* rhombohedral germanium monotelluride, point defect C_i: HSE06 shortest C–Ge separation, defect charge -2 2.02 Å